First-principles data

At the harmonic transition-state theory on RPBE//rev-vdW-DF2 level, the reaction Ru(dmbd)(CO)2* → Ru(CO)2* + dmbd* on Ru(0001) (dmbd: 2,3-dimethylbutadiene) (remark: an earlier saddle may be higher; only an estimate, as no saddle converged) shows a log10 of the forward rate coefficient in s⁻¹ at 200 °C of 0.5, a log10 of the forward rate coefficient in s⁻¹ at 300 °C of 2.9, a log10 of the forward rate coefficient in s⁻¹ at 400 °C of 4.7 and a common logarithm of the rate constant of the back reaction in s⁻¹ per site, at 300 °C and unit coverages of 5.8.

At the harmonic transition-state theory on rev-vdW-DF2 level, SiH2Br2* → SiHBr2* + H* on Mo(321) (remark: this method missed its lab check on barriers; the path may rise further; it probably has a faster way to split; only an estimate, as no saddle converged; a reactant or product has no intact minimum) shows a log10 of the forward rate coefficient in s⁻¹ at 200 °C of 9.7, a log10 of the forward rate coefficient in s⁻¹ at 300 °C of 10.2, a log10 of the forward rate coefficient in s⁻¹ at 400 °C of 10.6 and a log10 of the reactive uptake coefficient per gas-surface collision at T = 300 °C of 0.0.

At the harmonic transition-state theory on rev-vdW-DF2 level, the reaction Rh(acac)(CO)2* + O* → Rh(acac)(CO)* + CO2* on Rh(111) (acac: acetylacetonate) (remark: this method missed its lab check on barriers; the saddle is only one stage's, and another may be higher; DFT didn't follow the whole path) shows a log10 of the site-normalized forward rate constant in s⁻¹ at unit coverages, 200 °C of 0.0, a log10 of the site-normalized forward rate constant in s⁻¹ at unit coverages, 300 °C of 2.3, a log10 of the site-normalized forward rate constant in s⁻¹ at unit coverages, 400 °C of 3.9 and a common logarithm of the rate constant of the back reaction in s⁻¹ per site, at 300 °C and unit coverages of 7.4.